Simulation summary

Task: estimate the DD-r2SCAN result for a substitutional beryllium impurity at the aluminum site in alpha-aluminum(III) oxide (M_tot = 1 μ_B at q = 0, M_tot = 0 μ_B at q = -1) (remark: from an extrapolated curve; such barriers missed their lab check, and real ones can be far lower).
Answer: classical capture barrier from the configuration-coordinate curves (hole capture at charge -1) 0.10 eV

Task: estimate the r2SCAN meta-GGA result for a substitutional iridium impurity at the aluminum site in aluminium nitride (spin magnetic moments of 2 and 1 μB in charge states -2 and -3, respectively, metastable in charge state -3) (remark: such barriers missed their lab check, and real ones can be far lower).
Answer: classical capture barrier from the configuration-coordinate curves (electron capture at charge -2) 0.06 eV and Marcus capture barrier (electron capture at charge -2) 0.06 eV

Q: What does DD-r2SCAN give for Ti on Hf's site in HfZrO4 (Pc) (net spin 2 μB at charge +2 and 1 μB at charge +1) (remark: the same atoms are lower as another defect; the host also self-traps holes; from an extrapolated curve; such barriers missed their lab check, and real ones can be far lower)?
A: The classical capture barrier from the configuration-coordinate curves (hole capture at charge +1) is 0.05 eV and the Marcus capture barrier (hole capture at charge +1) is 0.05 eV.

Q: What does r2SCAN meta-GGA give for Cr on Ti's site in rutile TiO2 (P42/mnm) (net spin 2 μB at charge 0 and 3 μB at charge -1) (remark: depends on the cell's size; such barriers missed their lab check, and real ones can be far lower)?
A: The classical capture barrier from the configuration-coordinate curves (electron capture at charge 0) is 0.14 eV and the Marcus capture barrier (electron capture at charge 0) is 0.18 eV.

Task: estimate the HSE06 hybrid DFT result for the complex formed by a substitutional lithium impurity at the zinc site and a substitutional lithium impurity at the zinc site in indium gallium zinc oxide (P2/m) (cation-ordered cell, M = 1 μB at charge -1, M = 0 μB at charge -2) (remark: the pair isn't bound at some charges; such barriers missed their lab check, and real ones can be far lower).
Answer: classical capture barrier from the configuration-coordinate curves (electron capture at charge -1) 0.01 eV

Task: estimate the r2SCAN meta-GGA result for a substitutional carbon impurity at the lanthanum site in hexagonal lanthanum sesquioxide (spin magnetic moments of 0 and 1 μB in charge states -1 and -2, respectively, metastable in charge state -1) (remark: it has rearranged away from the named sites; one charge is never the lowest (negative U); the same atoms are lower as another defect; from an extrapolated curve; such barriers missed their lab check, and real ones can be far lower).
Answer: classical capture barrier from the configuration-coordinate curves (electron capture at charge -1) 0.04 eV and Marcus capture barrier (electron capture at charge -1) 0.05 eV

Task: estimate the r2SCAN meta-GGA result for the complex formed by a substitutional lutetium impurity at the hafnium site and a substitutional lutetium impurity at the hafnium site in baddeleyite-type hafnium(IV) oxide (spin magnetic moments of 0 and 1 μB in charge states 0 and -1, respectively, metastable in charge state -1) (remark: one charge is never the lowest (negative U); the carrier changes its orbital on the way; one vibration describes it poorly; from an extrapolated curve; such barriers missed their lab check, and real ones can be far lower).
Answer: classical capture barrier from the configuration-coordinate curves (electron capture at charge 0) 0.00 eV and Marcus capture barrier (electron capture at charge 0) 0.00 eV

Q: What does HSE06 hybrid DFT give for the complex formed by a missing gallium atom and a substitutional silicon impurity at the gallium site in gallium mononitride (M_tot = 1 μ_B at q = +1, M_tot = 2 μ_B at q = 0) (remark: the spin is unsure; may be a broken-symmetry spin state; the carrier's state changes on the way, so the curve is extrapolated; the carrier changes its orbital on the way; from an extrapolated curve; such barriers missed their lab check, and real ones can be far lower)?
A: The classical capture barrier from the configuration-coordinate curves (electron capture at charge +1) is 1.84 eV.

Q: What does HISS give for S on As's site next to a vacancy of As in zinc-blende GaAs (F-43m) (net spin 1 μB at charge +1 and 0 μB at charge 0) (remark: one charge is never the lowest (negative U); one vibration describes it poorly; from an extrapolated curve; such barriers missed their lab check, and real ones can be far lower)?
A: The classical capture barrier from the configuration-coordinate curves (hole capture at charge 0) is 0.00 eV and the Marcus capture barrier (hole capture at charge 0) is 0.00 eV.

Q: What does HISS give for a substitutional silver impurity at the zirconium site in monoclinic zirconium(IV) oxide (M_tot = 1 μ_B at q = -2, M_tot = 0 μ_B at q = -3) (remark: such barriers missed their lab check, and real ones can be far lower)?
A: The classical capture barrier from the configuration-coordinate curves (electron capture at charge -2) is 0.44 eV and the Marcus capture barrier (electron capture at charge -2) is 0.42 eV.

Q: What does DD-r2SCAN give for the complex formed by a missing nitrogen atom and a substitutional hafnium impurity at the silicon site in beta-trisilicon tetranitride (P63/m) (N site with Si coordination number 3 and average bond distance 1.73 Å, supercell moment 0 μB for charge -1, 1 μB for charge -2, metastable atomic arrangement for charge -2) (remark: such barriers missed their lab check, and real ones can be far lower)?
A: The classical capture barrier from the configuration-coordinate curves (electron capture at charge -1) is 0.19 eV and the Marcus capture barrier (electron capture at charge -1) is 0.17 eV.

Q: What does r2SCAN meta-GGA give for the complex formed by a hydrogen interstitial defect and a substitutional sulfur atom in carbon (Fd-3m) (M_tot = 0 μ_B at q = +1, M_tot = 1 μ_B at q = 0) (remark: the carrier changes its orbital on the way; from an extrapolated curve; such barriers missed their lab check, and real ones can be far lower)?
A: The classical capture barrier from the configuration-coordinate curves (electron capture at charge +1) is 0.36 eV.

Q: What does HISS give for the complex formed by a hydrogen interstitial defect and a missing carbon atom in 4H-carborundum (hexagonal C site, spin moment 0 μB in charge state +3 and 1 μB in charge state +2, metastable in charge state +3) (remark: one charge is never the lowest (negative U); one vibration describes it poorly; such barriers missed their lab check, and real ones can be far lower)?
A: The classical capture barrier from the configuration-coordinate curves (hole capture at charge +2) is 0.23 eV and the Marcus capture barrier (hole capture at charge +2) is 0.06 eV.

Task: estimate the DD-r2SCAN result for the complex formed by a substitutional antimony atom and a substitutional carbon atom in elemental silicon (M_tot = 0 μ_B at q = +1, M_tot = 1 μ_B at q = 0) (remark: the pair isn't bound at some charges; such barriers missed their lab check, and real ones can be far lower).
Answer: classical capture barrier from the configuration-coordinate curves (hole capture at charge 0) 0.08 eV

Q: What does HISS give for Os on Cd's site in zinc-blende CdTe (F-43m) (net spin 0 μB at charge +2 and 1 μB at charge +1) (remark: from an extrapolated curve; such barriers missed their lab check, and real ones can be far lower)?
A: The classical capture barrier from the configuration-coordinate curves (electron capture at charge +2) is 1.11 eV.

Q: What does HISS give for the complex formed by a missing indium atom and a substitutional magnesium impurity at the indium site in bixbyite diindium trioxide (Ia-3) (on In bonded to 6 O at 2.18 Å on average and In bonded to 6 O at 2.19 Å on average, magnetization 0 μB per cell at charge -2 and 1 μB per cell at charge -3, not the lowest-energy form at charge -2) (remark: one charge is never the lowest (negative U); a lower electronic state was found; the pair isn't bound at some charges; one vibration describes it poorly; such barriers missed their lab check, and real ones can be far lower)?
A: The classical capture barrier from the configuration-coordinate curves (electron capture at charge -2) is 1.22 eV.

Q: What does HISS give for a substitutional silver impurity at the zinc site in zinc blende ZnS (M_tot = 2 μ_B at q = +1, M_tot = 1 μ_B at q = 0) (remark: such barriers missed their lab check, and real ones can be far lower)?
A: The classical capture barrier from the configuration-coordinate curves (hole capture at charge 0) is 0.02 eV.

Q: What does DD-r2SCAN give for a boron antisite on the nitrogen site in boron nitride (F-43m) (M_tot = 2 μ_B at q = 0, M_tot = 1 μ_B at q = -1) (remark: the spin is unsure; from an extrapolated curve; such barriers missed their lab check, and real ones can be far lower)?
A: The classical capture barrier from the configuration-coordinate curves (electron capture at charge 0) is 2.26 eV and the classical capture barrier from the configuration-coordinate curves (hole capture at charge -1) is 1.75 eV.

Task: estimate the DD-r2SCAN result for a substitutional copper impurity at the boron site in cubic boron monoarsenide (F-43m) (M_tot = 1 μ_B at q = -1, M_tot = 0 μ_B at q = -2) (remark: from an extrapolated curve; such barriers missed their lab check, and real ones can be far lower).
Answer: classical capture barrier from the configuration-coordinate curves (hole capture at charge -2) 2.09 eV

Q: What does HISS give for Sn on P's site in zinc-blende GaP (F-43m) (net spin 2 μB at charge +1 and 1 μB at charge 0) (remark: the spin is unsure; from an extrapolated curve; such barriers missed their lab check, and real ones can be far lower)?
A: The classical capture barrier from the configuration-coordinate curves (electron capture at charge +1) is 2.31 eV and the classical capture barrier from the configuration-coordinate curves (hole capture at charge 0) is 0.01 eV.

Task: estimate the DD-r2SCAN result for an aluminum antisite on the arsenic site in aluminium arsenide (M_tot = 0 μ_B at q = +4, M_tot = 1 μ_B at q = +3) (remark: one charge is never the lowest (negative U); from an extrapolated curve; such barriers missed their lab check, and real ones can be far lower).
Answer: classical capture barrier from the configuration-coordinate curves (electron capture at charge +4) 1.86 eV

Q: What does HSE06 hybrid DFT give for a substitutional palladium impurity at the tin site in rutile tin(IV) oxide (P42/mnm) (M_tot = 0 μ_B at q = 0, M_tot = 1 μ_B at q = -1) (remark: such barriers missed their lab check, and real ones can be far lower)?
A: The classical capture barrier from the configuration-coordinate curves (electron capture at charge 0) is 0.24 eV and the classical capture barrier from the configuration-coordinate curves (hole capture at charge -1) is 0.82 eV.

Q: What does HSE06 hybrid DFT give for a substitutional vanadium impurity at the yttrium site in bixbyite yttrium sesquioxide (Y site surrounded by 6 O atoms averaging 2.28 Å away, m_tot(q = 0) = 2 μB, m_tot(q = -1) = 3 μB) (remark: the host also self-traps holes; such barriers missed their lab check, and real ones can be far lower)?
A: The classical capture barrier from the configuration-coordinate curves (hole capture at charge -1) is 1.58 eV and the Marcus capture barrier (hole capture at charge -1) is 1.53 eV.

Task: estimate the r2SCAN meta-GGA result for the complex formed by a missing oxygen atom and a substitutional copper impurity at the zinc site in zinc monoxide (M_tot = 1 μ_B at q = 0, M_tot = 0 μ_B at q = -1) (remark: one charge is never the lowest (negative U); from an extrapolated curve; such barriers missed their lab check, and real ones can be far lower).
Answer: classical capture barrier from the configuration-coordinate curves (hole capture at charge -1) 0.03 eV

Task: estimate the DD-r2SCAN result for the complex formed by a substitutional zirconium impurity at the silicon site and a substitutional sulfur impurity at the oxygen site in α-quartz silicon(IV) oxide (P3221) (spin magnetic moments of 1 and 0 μB in charge states +3 and +2, respectively, metastable in charge state +2) (remark: it has rearranged away from the named sites; an unsure charge correction; one vibration describes it poorly; such barriers missed their lab check, and real ones can be far lower).
Answer: classical capture barrier from the configuration-coordinate curves (hole capture at charge +2) 0.20 eV and Marcus capture barrier (hole capture at charge +2) 0.13 eV

Task: estimate the DD-r2SCAN result for Tc on Mg's site in MgO (Fm-3m) (net spin 2 μB at charge +1 and 1 μB at charge 0) (remark: the carrier changes its orbital on the way; from an extrapolated curve; such barriers missed their lab check, and real ones can be far lower).
Answer: classical capture barrier from the configuration-coordinate curves (electron capture at charge +1) 0.88 eV

Q: What does HISS give for a substitutional sodium impurity at the calcium site in calcium difluoride (Fm-3m) (M_tot = 2 μ_B at q = +1, M_tot = 1 μ_B at q = 0) (remark: the carrier changes its orbital on the way; from an extrapolated curve; such barriers missed their lab check, and real ones can be far lower)?
A: The classical capture barrier from the configuration-coordinate curves (hole capture at charge 0) is 0.24 eV and the Marcus capture barrier (hole capture at charge 0) is 0.29 eV.

Q: What does DD-r2SCAN give for a substitutional osmium impurity at the titanium site in tetragonal strontium titanium trioxide (I4/mcm) (M_tot = 0 μ_B at q = +4, M_tot = 1 μ_B at q = +3) (remark: the carrier changes its orbital on the way; depends on the cell's size; may include a distortion of the host itself; from an extrapolated curve; such barriers missed their lab check, and real ones can be far lower)?
A: The classical capture barrier from the configuration-coordinate curves (electron capture at charge +4) is 1.45 eV.

Task: estimate the r2SCAN meta-GGA result for the complex formed by a missing silicon atom and a substitutional antimony impurity at the silicon site in zinc blende Si0.5Ge0.5 (ordered alloy, total magnetic moment 1 μB for q = 0 and 2 μB for q = -1) (remark: the same atoms are lower as another defect; the spin is unsure; from an extrapolated curve; such barriers missed their lab check, and real ones can be far lower).
Answer: classical capture barrier from the configuration-coordinate curves (electron capture at charge 0) 0.43 eV and classical capture barrier from the configuration-coordinate curves (hole capture at charge -1) 1.25 eV